DFT results

1. Cu2HgSnTe4 (I-42m), Co substituting for Hg, 1 in 4: r2SCAN a 6.240 Å, c 12.22 Å, average distance from the impurity site to the 4 nearest atoms 2.610 Å, relative change in mean atomic volume -2.197 %
2. Hf2PtS3Se3, sheet: HSE06 a 3.672 Å, unit-cell edge length b 18.48 Å, thickness between the outermost atoms 3.328 Å
3. gray tin (elemental tin), Se_Sn, 1 out of 32: r2SCAN a 6.575 Å, average distance from the impurity site to the 4 nearest atoms 2.851 Å, relative change in mean atomic volume 0.377 %
4. Nb-Co-Ni compound NbCo4Ni (F-43m): r2SCAN a 6.601 Å
5. lutetium vanadate (LuVO4) (C2/c): HSE06 a 4.970 Å, c 11.05 Å
6. Ni-Fe-Pd compound Ni2Fe2Pd3 (Cm): PBEsol a 4.568 Å, unit-cell edge length b 2.638 Å, c 14.84 Å, density ρ 10.24 g/cm3, avg. NN distance rNN 2.542 Å, average distance d_avg from Pd to the 12 nearest atoms 2.662 Å
7. Cu2CdSnTe4 (I-42m), Mn substituting for Cu, 6.25% Mn: r2SCAN a 6.273 Å, c 12.42 Å, average distance from the impurity site to the 4 nearest atoms 2.727 Å, relative change in mean atomic volume 1.021 %
8. hexagonal WO3 (P6/mmm), Ti substituting for W, 11.1% Ti: r2SCAN a 7.390 Å, c 3.805 Å, average distance from the impurity site to the 6 nearest atoms 1.928 Å, relative change in mean atomic volume 0.523 %
9. Sn6SiGe7 (R3m), Pb_Sn (site 3 of 6), 16.7% Pb substitution: r2SCAN a 4.292 Å, c 74.20 Å, average distance from the impurity site to the 4 nearest atoms 2.741 Å, relative change in mean atomic volume 1.486 %
10. Mn2Co2SiGe (P-6m2): PBEsol a 3.979 Å, c 4.980 Å, density ρ 7.987 g/cm3, avg. NN distance rNN 2.347 Å, shortest interatomic distance 2.297 Å
11. Rh-Co-Al compound Rh2CoAl (P3m1): r2SCAN a 2.697 Å, c 8.270 Å, density ρ 9.298 g/cm3, avg. NN distance rNN 2.525 Å, shortest interatomic distance 2.492 Å
12. niobium telluride Nb5Te4 (I4/m), Mg_Nb (7-fold site), 1 out of 15: r2SCAN a 10.28 Å, c 4.125 Å, relative change in mean atomic volume 9.023 %